Computed values

r2SCAN gives the N(C) defect (next to 6 Mo) in Mo2NbTaC2 (P3m1, No. 156) (25% N) a density of states within about 0.4 eV of the Fermi level of 0.451 states/eV per atom.
r2SCAN predicts that the V(Pd)^0 defect (next to 3 Al and 6 Y) in AlPdY (P31m, No. 157) (27-atom cell) has a density of states within about 0.4 eV of the Fermi level of 0.641 states/eV per atom.
LAK predicts that B substituting for C in Li2CSe3 (P63/mcm) (16.7% B) (remark: doubtful) has a density of states within about 0.4 eV of the Fermi level of 0.160 states/eV per atom.
r2SCAN predicts that Mo substituting for Ru in LiBa3Ru2O9 (P63/mmc) (1 in 4) (remark: not the ground state; doubtful) has a density of states within about 0.4 eV of the Fermi level of 0.157 states/eV per atom and a spin polarisation near the Fermi level of 98.95 %.
GFN1-xTB (tight binding) gives the Sc(Ti) defect in a sheet of TiSe2 (25% Sc) a density of states within about 0.4 eV of the Fermi level of 0.962 states/eV per atom.
LDA gives the Sn(Sb) defect in sudburyite (PdSb) (1 in 16) a density of states within about 0.4 eV of the Fermi level of 0.426 states/eV per atom.
PBEsol predicts that the Ni(Fe) defect in ilmenite FeTiO3 (R-3, No. 148) (1 in 8) (remark: doubtful) has a density of states within about 0.4 eV of the Fermi level of 0.381 states/eV per atom, a spin polarisation near the Fermi level of -99.59 % and a net spin moment of the cell of 30 μB.
LDA gives Sn5Li2 (P4/mbm, No. 127) (remark: doubtful) a density of states within about 0.4 eV of the Fermi level of 0.323 states/eV per atom.
LDA gives Ni3CoMoSi7 (R3m, No. 160) a density of states within about 0.4 eV of the Fermi level of 0.439 states/eV per atom.
PBE gives NbTa2C2 (R-3m, No. 166) a density of states within about 0.4 eV of the Fermi level of 0.345 states/eV per atom.
r2SCAN gives AlInAsSb (R3m, No. 160) a density of states within about 0.4 eV of the Fermi level of 0.408 states/eV per atom.
PBEsol gives Zr3Hf3N4 (Cm, No. 8) a density of states within about 0.4 eV of the Fermi level of 0.464 states/eV per atom.
PBEsol predicts that the Zr(Hf) defect in Hf (Cmcm, No. 63) (under +0.75% of biaxial strain in the (10-10) plane, 6.25% Zr) has a density of states within about 0.4 eV of the Fermi level of 0.910 states/eV per atom.
PBE+D3(BJ) predicts that NbMoSe3S (P3m1) has a density of states within about 0.4 eV of the Fermi level of 0.415 states/eV per atom.
PBE predicts that the Cl(C) defect in B1 TaC (1 in 16) has a density of states within about 0.4 eV of the Fermi level of 0.302 states/eV per atom.
r2SCAN gives the Si(Ge) defect (3-fold site) in Cr3Ge2 (P-6m2, No. 187) (1 in 12) a density of states within about 0.4 eV of the Fermi level of 0.702 states/eV per atom.
BLYP gives TiTaO4 (Cmmm, No. 65) a density of states within about 0.4 eV of the Fermi level of 0.514 states/eV per atom, a spin polarisation near the Fermi level of 46.12 % and a largest spin moment on one atom of 0.478 μB.
PBEsol predicts that the In(Ge) defect in Co2YGe2 (I4/mmm, No. 139) (1 in 10) (remark: doubtful: the average over energy may be far from the value at the Fermi level itself, and can even change the other way) has a density of states within about 0.4 eV of the Fermi level of 0.683 states/eV per atom.
PBEsol gives V substituting for Ti (site 1 of 2) in HfWTi2O8 (Pmm2) (1 in 4) (remark: doubtful) a density of states within about 0.4 eV of the Fermi level of 0.372 states/eV per atom, a spin polarisation near the Fermi level of 43.27 %, a net spin moment of the cell of 3.901 μB and a largest spin moment on one atom of 1.109 μB.
PBE predicts that MgCd3O4 (Pm-3m) has a density of states within about 0.4 eV of the Fermi level of 0.025 states/eV per atom.
PBEsol+D3(BJ) predicts that the O(i)^0 defect in Si3C (P3m1, No. 156) (36-atom cell) has a density of states within about 0.4 eV of the Fermi level of 0.209 states/eV per atom.
PBE gives Ni substituting for Co in Mn2FeCo (P4mm) (25% Ni) a density of states within about 0.4 eV of the Fermi level of 1.126 states/eV per atom, a spin polarisation near the Fermi level of 26.45 %, a net spin moment of the cell of 27.07 μB and a largest spin moment on one atom of 2.653 μB.
MS2 predicts that Sn3AlZr5 (P63/mcm, No. 193) has a density of states within about 0.4 eV of the Fermi level of 0.615 states/eV per atom.
PBE predicts that Pd12ZrGe2Si3 (P-6) has a density of states within about 0.4 eV of the Fermi level of 0.242 states/eV per atom.
r2SCAN gives the Sn(As) defect in famatinite-type Cu3AsSe4 (1 in 4) a density of states within about 0.4 eV of the Fermi level of 0.358 states/eV per atom.
PBE predicts that the B(C) defect (next to 6 Ta) in NbTaC2 (P-6m2, No. 187) (1 in 16) has a density of states within about 0.4 eV of the Fermi level of 0.245 states/eV per atom.
optB88-vdW predicts that the V(C)^0 defect in α-Ta2C (27-atom cell) has a density of states within about 0.4 eV of the Fermi level of 0.406 states/eV per atom.
r2SCAN predicts that the V(Hf)^0 defect in TiHfSi2 (Pmn21, No. 31) (32-atom cell) has a density of states within about 0.4 eV of the Fermi level of 0.406 states/eV per atom.
WC gives a neutral Si-on-Nb antisite in C11b NbSi2 (I4/mmm) (27-atom cell) a density of states within about 0.4 eV of the Fermi level of 0.360 states/eV per atom.
PBEsol gives NiFe2Mn (P4mm, No. 99) a density of states within about 0.4 eV of the Fermi level of 1.242 states/eV per atom, a spin polarisation near the Fermi level of -3.89 % and a largest spin moment on one atom of 2.587 μB.
SCAN predicts that the Pd(Si)^0 defect (next to 2 Ni, 2 Pd and 5 Ru) in Ni3PdRu4Si4 (Pm, No. 6) (24-atom cell) has a density of states within about 0.4 eV of the Fermi level of 0.754 states/eV per atom.
PBEsol gives the V(Cu)^0 defect in In2CuO4 (I41/amd, No. 141) (28-atom cell) a density of states within about 0.4 eV of the Fermi level of 0.576 states/eV per atom, a spin polarisation near the Fermi level of -59.22 %, a net spin moment of the cell of 5 μB and a largest spin moment on one atom of 0.807 μB.